First-principles data

## Nb₃W (space group P4/mmm)
DFT (r2SCAN) results
cell volume per atom: 17.4 Å^3/atom

## ZnGaAl₂ (space group R3m)
r²SCAN+rVV10 results
a-axis plasma energy ħω_p: 10.92 eV
b-axis plasma energy ħω_p: 10.92 eV
plasma frequency along the c axis: 10.89 eV
maximum plasma frequency over all directions: 10.92 eV

## CsRb₂Hf₃Ge₃TaO₁₆ (space group Cm), (110) surface
DFT (r2SCAN) results
E_surf: 0.65 J/m2

## Li₂Ba₃Zr(PO₄)₄ (space group P3̄)
DFT (r2SCAN) results
magnetic moment: 0.00 Bohr magnetons per atom

## TlAl₂As₃ (space group Cc), wavelength: 630, thickness: 600, diameter: 10, bias: 0.5, gap: HSE06, bands: semilocal
a photodiode's simulation (drift-diffusion, with HSE06's gap and AMSET on r²SCAN's bands) results
photodiode 3 dB bandwidth: 65.16 GHz
quantum efficiency under 630 nm illumination: 99 %
bandwidth × quantum efficiency: 64.20 GHz
saturation photocurrent density: 10650.9 A/cm²

## Cu₃Au₃Nb₂Se₈ (space group P222)
perturbation theory (r²SCAN) results
ε_inf specified in the AMSET settings: 7.4

## ordered Cd₀.₁₅Zn₀.₈₅O (space group Pmm2)
PBE0 results
density ρ: 5.88 g cm⁻³
E_compound − E_competing phases: 27 meV/atom

## ReRuB4 (space group P-6m2)
DFT (r2SCAN) results
magnetic moment: 0.00 Bohr magnetons per atom